Simulation summary

Task: estimate the r2SCAN result for ZnHf2Se4 (Fd-3m).
Answer: modulus of elasticity in shear 25 GPa and E-modulus 67 GPa

Task: estimate the r2SCAN+rVV10 result for Ag3TaTe4 (P-43m).
Answer: modulus of elasticity in shear 11 GPa and E-modulus 27 GPa

Q: What does r2SCAN+rVV10 give for K5Li2Sr2Te3 (P-3m1)?
A: The modulus of elasticity in shear is 4 GPa and the E-modulus is 11 GPa.

Q: What does r2SCAN give for Na2LiMgB6C6 (R3)?
A: The modulus of elasticity in shear is 85 GPa and the E-modulus is 213 GPa.